Formula, Symmetry, Case, Method, Remark, Result
YAl3O6, R3, "germanium replacing aluminum (Ge_{Al}) (site 1 of 3), doped with 8.33% germanium", PBEsol, -, M_tot per cell 0.990 Bohr magnetons; highest spin magnetic moment among all atomic sites 0.250 Bohr magnetons
W4S5Se3, P3m1, "neutral W interstitial, 36-atom cell", r2SCAN, "doubtful: the moment doesn't fit the electron count, so bands are partly filled on this k-mesh", M_tot per cell 0.512 Bohr magnetons; highest spin magnetic moment among all atomic sites 0.119 Bohr magnetons
Cd4Hg2SSe5, P3m1, "Bi substituting for Se (site 2 of 5), 1 in 15", PBE, "doubtful: the moment doesn't fit the electron count, so bands are partly filled on this k-mesh", M_tot per cell 0.778 Bohr magnetons; highest spin magnetic moment among all atomic sites 0.212 Bohr magnetons
In3Ga4AlSe8, P3m1, "Hg substituting for Ga (site 1 of 4), 25% Hg", r2SCAN+D3(BJ), doubtful, M_tot per cell 0.156 Bohr magnetons; highest spin magnetic moment among all atomic sites 0.073 Bohr magnetons
cotunnite-type CaH2, -, "neutral hydrogen vacancy defect (Vac_{H}) (4-fold site), supercell size: 24 atoms", PBEsol, doubtful, M_tot per cell 1 Bohr magnetons; highest spin magnetic moment among all atomic sites 0.068 Bohr magnetons
ordered Sn0.5Ge0.25Si0.25O2, Pmmm, "bismuth replacing tin (Bi_{Sn}) (site 2 of 2), 1 out of 8", PBEsol+D3(BJ), doubtful, M_tot per cell 0.095 Bohr magnetons; highest spin magnetic moment among all atomic sites 0.017 Bohr magnetons
Li3GaAl2O6, C2/m, "lead replacing aluminum (Pb_{Al}), 1 out of 6", PBE, -, M_tot per cell 0.932 Bohr magnetons; highest spin magnetic moment among all atomic sites 0.229 Bohr magnetons
WMoSTe3, P3m1, "Ta substituting for Mo, 1 in 4", rev-vdW-DF2, "doubtful: the moment doesn't fit the electron count, so bands are partly filled on this k-mesh", M_tot per cell 0.585 Bohr magnetons; highest spin magnetic moment among all atomic sites 0.090 Bohr magnetons
Sn2S3Se, Ima2, "Ga substituting for Sn (next to 4 S and 2 Se), 1 in 8", HSE06, doubtful, M_tot per cell 0.000 Bohr magnetons; highest spin magnetic moment among all atomic sites 0.170 Bohr magnetons
GeSi2N4, I-42d, "indium replacing silicon (In_{Si}), doped with 25% indium", rSCAN, -, M_tot per cell 1 Bohr magnetons; highest spin magnetic moment among all atomic sites 0.196 Bohr magnetons
rock-salt NaCl, Fm-3m, "Se substituting for Cl, 1 in 16", PBE+D3, -, M_tot per cell 1 Bohr magnetons; highest spin magnetic moment among all atomic sites 0.779 Bohr magnetons
GeBi2Se4, R3m, "Li substituting for Ge, 1 in 4", rev-vdW-DF2, doubtful, M_tot per cell 0.346 Bohr magnetons; highest spin magnetic moment among all atomic sites 0.047 Bohr magnetons
GeSi2O6, C2, "neutral silicon vacancy defect (Vac_{Si}), supercell size: 36 atoms", PBEsol, doubtful, M_tot per cell 4 Bohr magnetons
ordered In0.25Ga0.75S, P3m1, "chlorine replacing sulfur (Cl_{S}) (site 2 of 4), 1 out of 16", vdW-DF-cx, "doubtful: the moment doesn't fit the electron count, so bands are partly filled on this k-mesh", M_tot per cell 0.556 Bohr magnetons; highest spin magnetic moment among all atomic sites 0.067 Bohr magnetons
ferroelectric LiTaO3, R3c, "neutral lithium vacancy defect (Vac_{Li}), supercell size: 40 atoms", PBEsol, -, M_tot per cell 1 Bohr magnetons; highest spin magnetic moment among all atomic sites 0.111 Bohr magnetons
ordered GaTe0.75S0.25, P3m1, "arsenic replacing tellurium (As_{Te}) (site 3 of 3), doped with 8.33% arsenic", PBE+D3(BJ), "doubtful: the moment doesn't fit the electron count, so bands are partly filled on this k-mesh", M_tot per cell 0.552 Bohr magnetons; highest spin magnetic moment among all atomic sites 0.032 Bohr magnetons
InGaSe2, P-3m1, "Cd substituting for Ga, under -1.2% of biaxial strain in the (0001) plane, 1 in 8", LDA, doubtful, M_tot per cell 0.000 Bohr magnetons; highest spin magnetic moment among all atomic sites 0.000 Bohr magnetons
MgCd4ZnSe6, Pm, "antimony replacing selenium (Sb_{Se}) (site 2 of 6), 1 out of 12", PBEsol+D3(BJ), "doubtful: the moment doesn't fit the electron count, so bands are partly filled on this k-mesh", M_tot per cell 0.553 Bohr magnetons; highest spin magnetic moment among all atomic sites 0.246 Bohr magnetons
GaAl2N3, P-3m1, "neutral Al-on-N antisite (next to 6 Al), 24-atom cell", r2SCAN, "doubtful: the moment doesn't fit the electron count, so bands are partly filled on this k-mesh", M_tot per cell 0.625 Bohr magnetons; highest spin magnetic moment among all atomic sites 0.110 Bohr magnetons
orthorhombic perovskite SrHfO3, Pnma, "neutral strontium vacancy defect (Vac_{Sr}), supercell size: 40 atoms", PBEsol, -, M_tot per cell 2 Bohr magnetons; highest spin magnetic moment among all atomic sites 0.155 Bohr magnetons
Li2MgMn3O8, R-3m, "neutral lithium vacancy defect (Vac_{Li}), supercell size: 28 atoms", PBEsol, -, M_tot per cell 17 Bohr magnetons; highest spin magnetic moment among all atomic sites 2.738 Bohr magnetons
ordered CdSe0.5Te0.5, R3m, "neutral cadmium vacancy defect (Vac_{Cd}) (next to 1 Se and 3 Te), supercell size: 28 atoms", PBEsol, "doubtful: the moment doesn't fit the electron count, so bands are partly filled on this k-mesh", M_tot per cell 0.746 Bohr magnetons; highest spin magnetic moment among all atomic sites 0.095 Bohr magnetons
KNiPS4, P4_2/mnm, "barium replacing potassium (Ba_{K}), 1 out of 4", r2SCAN, -, M_tot per cell 1 Bohr magnetons; highest spin magnetic moment among all atomic sites 0.413 Bohr magnetons
alpha-quartz BeF2, -, "aluminum replacing beryllium (Al_{Be}), 1 out of 9", LDA, -, M_tot per cell 1 Bohr magnetons; highest spin magnetic moment among all atomic sites 0.195 Bohr magnetons